CuRh2S4 (space group No. 227), in the unit cell of CuRh2Se4
functional: SCAN
DOS near EF (about ±0.4 eV): 0.632 states/eV per atom